[GGA-PBEsol] Sn2AsTe in R-3m, I substituting for Te, 1 in 7: density of states within about 0.4 eV of the Fermi level = 0.450 states/eV per atom
[HSEsol] Al2Mo5 in R-3m: density of states within about 0.4 eV of the Fermi level = 0.564 states/eV per atom
[r²SCAN] Hf2ZnC in R-3m, neutral C vacancy, 28-atom cell: density of states within about 0.4 eV of the Fermi level = 0.438 states/eV per atom
[r²SCAN] Sr3Mg2Au4Ga2 in P-3m1, neutral Sr vacancy (12-fold site), 33-atom cell: density of states within about 0.4 eV of the Fermi level = 0.485 states/eV per atom
[vdW-DF2] CrSnO₂ in P6₃/mmc, Al dopant on a Cr site, sublattice concentration 1/8: density of states within about 0.4 eV of the Fermi level = 0.155 states/eV per atom, spin polarisation near the Fermi level = 24.85 %, net spin moment of the cell = 20.54 μB, largest spin moment on one atom = 2.790 μB
[HSE03] La3BiO in R-3m, F substituting for O, 1 in 7: density of states within about 0.4 eV of the Fermi level = 0.939 states/eV per atom
[r²SCAN] LaPdAg₂In₄ in R-3m, neutral Pd monovacancy, cell size N_atoms = 32: density of states within about 0.4 eV of the Fermi level = 0.416 states/eV per atom
[HSE] Ag₂Al in P-62m, neutral Al self-interstitial, cell size N_atoms = 27: density of states within about 0.4 eV of the Fermi level = 0.211 states/eV per atom
[r²SCAN] SrAu₃Ag₂ in P6/mmm, Cu dopant on an Au site, sublattice concentration 1/18: density of states within about 0.4 eV of the Fermi level = 0.365 states/eV per atom
[HSE] RhCoCuAl3 in C2: density of states within about 0.4 eV of the Fermi level = 0.328 states/eV per atom
[HSE] Mg₄Pt₃ in R-3m, Au dopant on a Pt site (14-fold site), sublattice concentration 1/12: density of states within about 0.4 eV of the Fermi level = 0.285 states/eV per atom
[r2SCAN+SOC] ZrAu in P4/mmm: density of states within about 0.4 eV of the Fermi level = 0.953 states/eV per atom
[GGA-PBEsol] PtCu₃ in P6₃/mmc: density of states within about 0.4 eV of the Fermi level = 0.425 states/eV per atom
[AM05] Pt₉InSn₂ in P4/mmm, neutral antisite Pt on the Sn sublattice, cell size N_atoms = 24: density of states within about 0.4 eV of the Fermi level = 0.813 states/eV per atom
[GGA-PBEsol] Sc2AsTe in P63/mmc, (11-20) surface, 3.9 Å film: density of states within about 0.4 eV of the Fermi level = 0.717 states/eV per atom
[DFT-LDA] Al3N2As in I-4m2, Se substituting for As, under -0.75% of biaxial strain in the (001) plane (on the ordered crystal's own axes), 11.1% Se: density of states within about 0.4 eV of the Fermi level = 0.137 states/eV per atom
[vdW-DF3-opt2] CaPtGeSi₂ in I4mm, Pb dopant on a Ge site, sublattice concentration 1/9: density of states within about 0.4 eV of the Fermi level = 0.298 states/eV per atom
[HISS] Sr₂Mg₂SiGe in P4mm: density of states within about 0.4 eV of the Fermi level = 0.040 states/eV per atom
[OFR2] MAX-phase Ta₂GaC, Ag dopant on a Ta site, sublattice concentration 1/16: density of states within about 0.4 eV of the Fermi level = 0.353 states/eV per atom
[HISS] La₂Pt₃GaSi₄ in P-4m2, neutral Si monovacancy (site 2 of 3), cell size N_atoms = 30: density of states within about 0.4 eV of the Fermi level = 0.290 states/eV per atom
[GGA-PBEsol] Ti4Nb4Rh in I4/mmm: density of states within about 0.4 eV of the Fermi level = 1.331 states/eV per atom
[GGA-PBEsol] CsNaLaRuO₆ in F-43m: density of states within about 0.4 eV of the Fermi level = 0.488 states/eV per atom, energy of mixing from Cs2LaRuO6 and Na2LaRuO6 in the Fm-3m structure = 3.862 meV/atom
[HSE] Y₂Au₂Pb in P4₂/mnm, Sb dopant on a Pb site, sublattice concentration 1/8: density of states within about 0.4 eV of the Fermi level = 0.357 states/eV per atom
[r²SCAN] Ba₃RuCu₂O₉ in P-3m1, neutral antisite Ru on the Cu sublattice, cell size N_atoms = 30: density of states within about 0.4 eV of the Fermi level = 0.404 states/eV per atom, spin polarisation near the Fermi level = 40.04 %, net spin moment of the cell = 9.008 μB, largest spin moment on one atom = 1.532 μB
[GFN1-xTB (tight binding)] NaMo₆Se₈ in R-3, P dopant on a Se site (next to 4 Mo), sublattice concentration 1/16: density of states within about 0.4 eV of the Fermi level = 0.703 states/eV per atom
[GGA-PBEsol] UFeAs₂ in P4/nmm, Co dopant on a Fe site, Co doping level: 25% (remark: doubtful): density of states within about 0.4 eV of the Fermi level = 1.562 states/eV per atom, spin polarisation near the Fermi level = -20.44 %, net spin moment of the cell = 0.245 μB, largest spin moment on one atom = 0.876 μB
[r²SCAN] Ge₈SiC in Imm2, neutral Ge monovacancy (site 7 of 8), cell size N_atoms = 50: density of states within about 0.4 eV of the Fermi level = 0.095 states/eV per atom
[DFT-LDA] Ni2ZnPb4 in C2/m: density of states within about 0.4 eV of the Fermi level = 0.502 states/eV per atom
[GGA-PBEsol] Fe₃Ge in Pm-3m, Ni dopant on a Fe site, sublattice concentration 1/24: density of states within about 0.4 eV of the Fermi level = 0.906 states/eV per atom, spin polarisation near the Fermi level = -50.67 %, net spin moment of the cell = 47.78 μB, largest spin moment on one atom = 2.164 μB
[TM] Zr2TiMo3N6 in P312, P substituting for N, 1 in 18 (remark: doubtful: the cells may differ in a second way, such as a distortion that only some of them made, so their differences needn't come from the stated change): density of states within about 0.4 eV of the Fermi level = 0.321 states/eV per atom
[GGA-PBEsol] Ag2CuZn3 in Cmmm: density of states within about 0.4 eV of the Fermi level = 0.241 states/eV per atom
[HSE] RuAgSn₄ in Fmmm: density of states within about 0.4 eV of the Fermi level = 0.289 states/eV per atom